compound & symmetry & system & functional & remark & result \\
\hline
ferropseudobrookite (ferrous dititanate) & - & (110) facet, on: cation, u: Fe 0 Ti 0 & r²SCAN+U with 0 eV on Fe and 0 eV on Ti & with the H2O split & ΔE$_{ads}$(H$_{2}$O) at a metal/metalloid cation site -1.01 eV; E$_{ads}$(H$_{2}$O) − E$_{ads}$(NH$_{3}$) on a metal or metalloid ion 0.08 eV \\
VTi$_{2}$O$_{4}$(010) surface & #43 & - & r²SCAN+U & - & ΔE$_{ads}$(H$_{2}$O) at a metal/metalloid cation site -1.16 eV; ΔE$_{ads}$(NH$_{3}$) at a metal/metalloid cation site -1.27 eV; E$_{ads}$(H$_{2}$O) − E$_{ads}$(NH$_{3}$) on a metal or metalloid ion 0.11 eV \\
VHfO$_{4}$(010) surface & #12 & - & r²SCAN+U & - & ΔE$_{ads}$(H$_{2}$O) at a metal/metalloid cation site -1.10 eV; ΔE$_{ads}$(NH$_{3}$) at a metal/metalloid cation site -1.21 eV; E$_{ads}$(H$_{2}$O) − E$_{ads}$(NH$_{3}$) on a metal or metalloid ion 0.11 eV \\
CrK$_{2}$CsO$_{4}$(101) surface & #121 & - & r²SCAN+U & - & ΔE$_{ads}$(H$_{2}$O) at a metal/metalloid cation site -0.85 eV; ΔE$_{ads}$(NH$_{3}$) at a metal/metalloid cation site -0.51 eV; E$_{ads}$(H$_{2}$O) − E$_{ads}$(NH$_{3}$) on a metal or metalloid ion -0.34 eV \\
TiPb$_{3}$O$_{5}$(101) surface & #4 & - & r2SCAN meta-GGA & - & ΔE$_{ads}$(H$_{2}$O) at a metal/metalloid cation site -0.63 eV; ΔE$_{ads}$(NH$_{3}$) at a metal/metalloid cation site -0.63 eV; E$_{ads}$(H$_{2}$O) − E$_{ads}$(NH$_{3}$) on a metal or metalloid ion 0.00 eV \\
MoCa$_{6}$O$_{8}$(001) surface & #225 & - & r²SCAN+U & with the H2O split & ΔE$_{ads}$(H$_{2}$O) at a metal/metalloid cation site -1.02 eV; E$_{ads}$(H$_{2}$O) − E$_{ads}$(NH$_{3}$) on a metal or metalloid ion -0.32 eV \\
beta′-MoO3 & P21/c & (001) surface & r²SCAN+U & - & ΔE$_{ads}$(H$_{2}$O) at a metal/metalloid cation site -0.87 eV; ΔE$_{ads}$(CO) at a metal/metalloid cation site -0.34 eV; E$_{ads}$(CO) − E$_{ads}$(H$_{2}$O) on a metal or metalloid ion 0.53 eV \\
Ca3Co2O7 & Cmc21 & (100) surface & r²SCAN+U & with the H2O split & ΔE$_{ads}$(H$_{2}$O) at a metal/metalloid cation site -1.28 eV; E$_{ads}$(CO) − E$_{ads}$(H$_{2}$O) on a metal or metalloid ion 1.00 eV \\
CaCoSi4O10 & P4/ncc & (001) surface & r²SCAN+U & - & ΔE$_{ads}$(H$_{2}$O) at a metal/metalloid cation site -1.16 eV; ΔE$_{ads}$(NH$_{3}$) at a metal/metalloid cation site -1.04 eV; E$_{ads}$(H$_{2}$O) − E$_{ads}$(NH$_{3}$) on a metal or metalloid ion -0.12 eV \\
Ta$_{2}$SrBa$_{3}$O$_{9}$(0001) surface & #176 & - & r2SCAN meta-GGA & with the H2O split & ΔE$_{ads}$(H$_{2}$O) at a metal/metalloid cation site -1.51 eV; E$_{ads}$(CO) − E$_{ads}$(H$_{2}$O) on a metal or metalloid ion 1.19 eV \\
V$_{3}$ZrO$_{9}$(010) surface & #9 & - & r²SCAN+U & - & ΔE$_{ads}$(H$_{2}$O) at a metal/metalloid cation site -1.16 eV; ΔE$_{ads}$(CO) at a metal/metalloid cation site -0.80 eV; E$_{ads}$(CO) − E$_{ads}$(H$_{2}$O) on a metal or metalloid ion 0.36 eV \\
Ca2HoTaO6 & P21/c & (10-1) surface & r2SCAN meta-GGA & with the H2O split & ΔE$_{ads}$(H$_{2}$O) at a metal/metalloid cation site -2.09 eV; E$_{ads}$(CO) − E$_{ads}$(H$_{2}$O) on a metal or metalloid ion 1.71 eV \\
MoYO$_{3}$(121) surface & #62 & - & r²SCAN+U & with the H2O split & ΔE$_{ads}$(H$_{2}$O) at a metal/metalloid cation site -2.30 eV; E$_{ads}$(H$_{2}$O) − E$_{ads}$(NH$_{3}$) on a metal or metalloid ion -0.65 eV \\
HfCeO$_{4}$(021) surface & #15 & on: cation & r2SCAN meta-GGA & with the H2O split & ΔE$_{ads}$(H$_{2}$O) at a metal/metalloid cation site -1.62 eV; E$_{ads}$(H$_{2}$O) − E$_{ads}$(NH$_{3}$) on a metal or metalloid ion -0.43 eV \\
Fe9O10 & P-1 & (10-3) surface & r²SCAN+U & - & ΔE$_{ads}$(H$_{2}$O) at a metal/metalloid cation site -0.69 eV; ΔE$_{ads}$(CO) at a metal/metalloid cation site -0.52 eV; E$_{ads}$(CO) − E$_{ads}$(H$_{2}$O) on a metal or metalloid ion 0.17 eV \\
VLa$_{3}$O$_{6}$(110) surface & #36 & - & r²SCAN+U & with the H2O split & ΔE$_{ads}$(H$_{2}$O) at a metal/metalloid cation site -1.48 eV; E$_{ads}$(CO) − E$_{ads}$(H$_{2}$O) on a metal or metalloid ion 1.20 eV \\
MnVO4 & C2/c & (11-2) surface, on: cation & r²SCAN+U & - & ΔE$_{ads}$(H$_{2}$O) at a metal/metalloid cation site -0.79 eV; ΔE$_{ads}$(NH$_{3}$) at a metal/metalloid cation site -1.03 eV; E$_{ads}$(H$_{2}$O) − E$_{ads}$(NH$_{3}$) on a metal or metalloid ion 0.24 eV \\
strontium tetraborate(010) surface & #31 & - & r2SCAN meta-GGA & - & ΔE$_{ads}$(H$_{2}$O) at a metal/metalloid cation site -0.95 eV; ΔE$_{ads}$(NH$_{3}$) at a metal/metalloid cation site -0.81 eV; E$_{ads}$(H$_{2}$O) − E$_{ads}$(NH$_{3}$) on a metal or metalloid ion -0.14 eV \\
trimanganese bis(orthophosphate) & #14 & (011) facet & r²SCAN+U & - & ΔE$_{ads}$(H$_{2}$O) at a metal/metalloid cation site -1.14 eV; ΔE$_{ads}$(CO) at a metal/metalloid cation site -0.53 eV; E$_{ads}$(CO) − E$_{ads}$(H$_{2}$O) on a metal or metalloid ion 0.61 eV \\
Zr$_{2}$Ba$_{3}$O$_{7}$(001) surface & #139 & - & r2SCAN meta-GGA & with the H2O split & ΔE$_{ads}$(H$_{2}$O) at a metal/metalloid cation site -1.42 eV; E$_{ads}$(H$_{2}$O) − E$_{ads}$(NH$_{3}$) on a metal or metalloid ion -0.86 eV \\
V$_{2}$MnRb$_{2}$O$_{7}$(001) surface & #136 & - & r²SCAN+U & - & ΔE$_{ads}$(H$_{2}$O) at a metal/metalloid cation site -0.86 eV; ΔE$_{ads}$(NH$_{3}$) at a metal/metalloid cation site -0.59 eV; E$_{ads}$(H$_{2}$O) − E$_{ads}$(NH$_{3}$) on a metal or metalloid ion -0.27 eV \\
strontium tellurate(111) surface & #60 & - & r2SCAN meta-GGA & - & ΔE$_{ads}$(H$_{2}$O) at a metal/metalloid cation site -1.04 eV; ΔE$_{ads}$(CO) at a metal/metalloid cation site -0.30 eV; E$_{ads}$(CO) − E$_{ads}$(H$_{2}$O) on a metal or metalloid ion 0.74 eV \\
baryte (barium sulphate) & - & (210) facet & r2SCAN meta-GGA & - & ΔE$_{ads}$(H$_{2}$O) at a metal/metalloid cation site -0.66 eV; ΔE$_{ads}$(NH$_{3}$) at a metal/metalloid cation site -0.66 eV; E$_{ads}$(H$_{2}$O) − E$_{ads}$(NH$_{3}$) on a metal or metalloid ion -0.01 eV \\
Ag$_{4}$TeO$_{5}$(100) surface & #15 & - & r2SCAN meta-GGA & - & ΔE$_{ads}$(H$_{2}$O) at a metal/metalloid cation site -0.75 eV; ΔE$_{ads}$(NH$_{3}$) at a metal/metalloid cation site -0.97 eV; E$_{ads}$(H$_{2}$O) − E$_{ads}$(NH$_{3}$) on a metal or metalloid ion 0.22 eV \\